[r²SCAN-D4//ωB97X-D3(BJ)] gas-phase ligand exchange CoCp(CO)2 + AlH3 → CoH(CO)2 + AlH2Cp (remark: not checked against measurements): molar reaction enthalpy Δ_rH at T = 298 K = 165.2 kJ/mol
[ωB97X-D3(BJ)] gaseous SnH3(OMe)⁻, doublet, anion of: trihydrido(methoxo)tin (remark: the ion is at best metastable): Hirshfeld atomic charge of Sn = 0.01 e, minimum Hirshfeld atomic charge among terminal H atoms on the central Sn = -0.20 e, highest Hirshfeld atomic charge of a terminal hydrogen bound to the central tin = -0.15 e, net Hirshfeld charge on the methoxide ligand = -0.49 e, Sn Hirshfeld spin population = 0.60, lowest Hirshfeld spin on a single terminal H at the Sn centre = 0.01
[LAK on r²SCAN geometries] InGaZnO₄ (amorphous, quench rate = 3 K/ps), Ga atom (bonded to 4 O; 2.86 Å from the defect) at an O vacancy (charge 0; the missing O was bonded to 1 Ga and 2 Zn; nearest metals Ga at 1.4 Å, Zn at 1.8 Å, Zn at 1.9 Å, Ga at 2.9 Å and Ga at 3.0 Å) (remark: such values missed their lab check; a learned potential made the glass): ⁷¹Ga QCC (C_Q) = -13.2 MHz
[DFT (PBEsol)] ZrN [Fm-3m], aluminum atoms randomly occupying zirconium lattice sites, 5.8 per 100 lattice sites, or 12% of the Zr sites: Fermi-level DOS per atom = 0.31 states/(eV atom)
[HSE06 (partly with r²SCAN force constants) + T-matrix and Boltzmann transport] w-AlN, P_{Al} defect, neutral, 1e20 defects/cm³, 300 K, relaxation-time approximation (remark: the same calculation in r2SCAN missed its lab check): 50% accumulation frequency of the lattice thermal conductivity = 3.9 THz, phonon mean-free-path threshold below which 50% of heat conduction occurs = 190 nm
[hybrid DFT (HSE06)] Be,O-codoped wurtzite Al₀.₇₅Sc₀.₂₅N with 8.33% of the cation sites occupied by Be and 8.33% of the anion sites by O, stress-free, one quasi-random Al32Sc12Be4N44O4 cell, single domain (remark: the same calculation in r2SCAN+rVV10 missed its lab check): piezoelectric coefficient d33 = 16.0 pm/V, piezoelectric coefficient d31 = -5.7 pm/V, piezoelectric coefficient d15 = -2.1 pm/V, d33,f of a substrate-clamped film along the c axis = 10.15 pm/V
[PBEsol ΔSCF on HSE06 geometries] HfO₂/SiO₂/(001) Si heterostructure, O atom (bonded to 2 Si at 1.64 Å with an angle of 164°; 2.4 Å into the amorphous SiO2 from the Si/SiO2 interface at the channel's upper face) in a stack (remark: atoms' shifts narrowly missed their lab check; one small model of the interface): O 1s core-level shift (CLS) from the average BE inside the amorphous SiO₂ covering the channel's upper face = 0.11 eV, initial-state O 1s CLS vs. the mean line inside a-SiO₂ on the upper channel face = 0.20 eV, final-state contribution to the O 1s core-level shift relative to the mean line inside the amorphous SiO₂ on the upper face of the channel = -0.09 eV
[ωB97M-V/SMD//B3LYP-D4] aqueous cleavage of the Si-Si bond of SiH3-SiH3 (a cluster model of silicon) by two HF, 3 further explicit waters, etchant at 1 mol/L, its parts already together, direct path with no adduct (remark: this method missed its lab check): gas-phase electronic term ΔE‡_gas of the Gibbs energy of activation at 25 °C = 109.8 kJ/mol, implicit solvation contribution to the free energy barrier at 25 °C = -37.2 kJ/mol, ΔZPVE term in ΔG‡ (25 °C) = 0.9 kJ/mol, finite-temperature enthalpy correction to the Gibbs free energy barrier (without ZPVE) at 25 °C = 1.5 kJ/mol, entropy term (-TΔS) of the free energy barrier at 25 °C = 43.2 kJ/mol
[r²SCAN+rVV10] free-standing wz-ZnO(11-20) (bulk space group P6_3mc, thickness of 8 cation layers), bare (remark: not checked against measurements): specific surface energy (mean of both faces) = 1.4 J/m2, total energy minus that of bulk wurtzite (B4, P63mc) = 306.6 meV per cation, absolute value of the vacuum-level discontinuity across the film = 0.01 eV
[a collision-limit estimate on PBE0-D3(BJ)] gas-phase reaction Nb(SiH3)F4 → NbF4 + SiH3 (remark: not checked against measurements): upper-limit estimate of log10(k_∞ / s⁻¹) at T = 200 °C = -1.3, upper-limit estimate of log10(k_∞ / s⁻¹) at T = 300 °C = 2.0, upper-limit estimate of log10(k_∞ / s⁻¹) at T = 400 °C = 4.2
[rev-vdW-DF2] step in which adsorbed AlH(CH₃)₂I and adsorbed ScI₂ react to give adsorbed AlH(CH₃)I and adsorbed Sc(CH₃)I₂ on Al/Sc-terminated Al₃Sc(111) (remark: this method missed its lab check; close to its periodic image, so may depend on the cell's size; only an estimate, as no saddle converged): ΔE‡ from the separately adsorbed reactants = 0.18 eV
[LAK on r²SCAN geometries] non-crystalline In–Ga–Zn oxide with [In]:[Ga]:[Zn] = 2:1:3, O atom (bonded to 3 In and 1 Zn; 3.04 Å from the defect) at an O vacancy (charge +2; the missing O was bonded to 1 In and 2 Zn; nearest metals Zn at 2.2 Å, Zn at 2.3 Å, In at 2.4 Å, Zn at 3.1 Å and In at 3.1 Å) (remark: such values missed their lab check; a learned potential made the glass): ¹⁷O quadrupolar coupling constant C_Q = 2.21 MHz
[RPBE + dilute-defect thermodynamics] ZrSi₂ [Cmcm], 0.2 at.% excess Si (remark: the same calculation in r2SCAN missed its lab check on diffusion in compounds): apparent activation energy for diffusion parallel to c by the Si vacancy mechanism at 300 °C, formation and migration energies combined = 1.87 eV, effective activation energy for diffusion along c via the Zr antisite-vacancy pair at 300 °C (formation + migration) = 7.90 eV, apparent activation energy for diffusion parallel to c by the Si interstitial mechanism at 300 °C, formation and migration energies combined = 3.21 eV
[ωB97M-V//ωB97X-D3(BJ)] gas-phase dissociation Rh(acac)3⁻ → Rh(acac)2 + acac⁻, acac: acetylacetonato (remark: not checked against measurements): dissociation energy D_0 = 0.89 eV
[r²SCAN+SOC + Boltzmann transport] Heusler AlHfCu₂ [Fm-3m] (remark: the same calculation in r2SCAN missed its lab check): phonon contribution to the electrical resistivity at 295 K = 13.1 μΩ cm, phonon contribution to the electrical resistivity at 373 K = 16.8 μΩ cm, phonon contribution to the electrical resistivity at 673 K = 30.5 μΩ cm
[ωB97M-V with measured sublimation enthalpies] reaction Ru(PF3)5(g) + 5/3 O3(g) → Ru(s) + 5 POF3(g) (remark: this method missed its lab check): ΔH_298K for the reaction = -15.53 eV
[PBEsol on r²SCAN geometries] TaN [P-6m2], Cu_{Ta} defect (remark: not checked against measurements): heat of solution of copper (references: bulk Cu and bulk Ta) = 4.01 eV
[LAK on r²SCAN geometries] amorphous In-Ga-Zn oxide (In:Ga:Zn = 2:2:1), Ga atom (bonded to 5 O; 3.71 Å from the defect) at interstitial H (charge +1; as a hydroxyl; nearest metals Ga at 2.3 Å, Ga at 2.5 Å, Zn at 2.6 Å, In at 2.7 Å and Zn at 3.2 Å) (remark: such values missed their lab check; a learned potential made the glass): ⁷¹Ga QCC (C_Q) = 16.6 MHz
[CCSD(T) with measured sublimation enthalpies and rev-vdW-DF2's formation energy of the solid] reaction 2 Ru(C6H6)(chd)(g) + 3 SiH4(g) → Ru2Si3(s) + 2 C6H6(g) + 6 C2H2(g) + 8 H2(g), chd: 1,3-cyclohexadiene: ΔH_298K for the reaction = 6.98 eV
[LAK] V_O in a TiN(001)/m-HfO₂(010)/TiN(001) stack, 4.4 Å from the electrode's outer plane at interface 1, in the monoclinic HfO2, at a site bonded to 4 Hf, 9.4×10¹³ per cm² (remark: one site in one model): number of electrons transferred from the defect to the electrode (Bader) = 0.01
[r²SCAN-D4//ωB97X-D3(BJ)] the gas-phase dissociative electron attachment e⁻ + SeH(NHMe) → Se(NHMe)⁻ + H (remark: not checked against measurements): thermodynamic threshold energy at 0 K = 1.38 eV
[DFT (PBEsol)] Al-doped rutile TiO₂ with 2 Al replacing Ti and 1 O vacancy per 12 formula units, lowest arrangement found, stress-free, space group Pm, the ideal rutile cell's axes a ≤ b, single domain at 0 K and fixed strain (remark: the same calculation in r2SCAN+rVV10 missed its lab check; a very soft mode makes the permittivity uncertain along one axis; the cell is polar, so this may be a frozen ferroelectric's response; undoped rutile TiO2 comes out much too soft): minimum eigenvalue of the total (electronic + ionic) dielectric tensor = 67.2, intermediate principal static relative permittivity = 99.1, largest principal zero-frequency dielectric constant = 389
[r²SCAN on PBEsol geometries] TiSi₂ [Cmcm], silicon atoms randomly occupying titanium lattice sites, 12.1 per 100 lattice sites, or 36% of the Ti sites (remark: the lattice partly rebuilt itself on relaxing; not fully relaxed): Fermi-level DOS per atom = 0.32 states/(eV atom)
[ωB97M-V/SMD//B3LYP-D4] aqueous Si-Si cleavage reaction between HF and the Si(SiH₃)₂(OH)-SiH₃ cluster model of silicon, 4 further explicit waters, etchant at 1 mol/L, associative path (remark: this method missed its lab check): gas-phase electronic term ΔE‡_gas of the Gibbs energy of activation at 25 °C = 56.9 kJ/mol, implicit solvation contribution to the free energy barrier at 25 °C = -33.3 kJ/mol, ΔZPVE term in ΔG‡ (25 °C) = 8.8 kJ/mol, finite-temperature enthalpy correction to the Gibbs free energy barrier (without ZPVE) at 25 °C = -2.1 kJ/mol, entropy term (-TΔS) of the free energy barrier at 25 °C = 59.9 kJ/mol